DFT results

According to r²SCAN, hcp Ag (-1% biaxial strain in the (11-20) plane) has a DOS within ~0.2 eV of E$_F$ of 0.266 states/eV per atom, a mean Fermi velocity ⟨v$_F$⟩ of 14.27 10⁵ m/s, a total energy per atom referenced to zero strain of 0.822 meV per atom and a mean in-plane normal stress in the tension-positive convention of -1.075 GPa.
At the AM05 level, Hf$_2$Sn$_2$O (P4/mmm, No. 123) shows a DOS within ~0.2 eV of E$_F$ of 0.414 states/eV per atom.
According to vdW-DF-cx, La$_2$Ir$_2$Ag (Immm, No. 71) has a DOS within ~0.2 eV of E$_F$ of 0.666 states/eV per atom.
According to HSEsol, BaZn3Al4 (P4/mmm) has a DOS within ~0.2 eV of E$_F$ of 0.335 states/eV per atom.
According to HSE, K$_3$NaN$_4$Cl$_2$ (Cm, No. 8) has a DOS within ~0.2 eV of E$_F$ of 0.300 states/eV per atom.
At the LDA level, Pd$_5$InSe (P4/mmm, No. 123) shows a DOS within ~0.2 eV of E$_F$ of 0.507 states/eV per atom.
At the LDA level, LaRu$_2$BGe$_2$ (P4/mmm, No. 123) (remark: doubtful: the average over energy may be far from the value at the Fermi level itself, and can even change the other way) shows a DOS within ~0.2 eV of E$_F$ of 0.495 states/eV per atom.
At the r²SCAN level, NbNi$_4$ (I4/m, No. 87) shows a DOS within ~0.2 eV of E$_F$ of 1.148 states/eV per atom, an intraband plasma frequency ω$_p$ (isotropic average) of 2.877 eV, an in-plane Drude plasma frequency of 2.974 eV, a bare c-axis plasma frequency ω$_p$,c of 2.673 eV, a (ρλ)_avg over directions of 12.86 10⁻¹⁶ Ω m² and a product of resistivity and electron mean free path in the ab plane of 13.05 10⁻¹⁶ Ω m².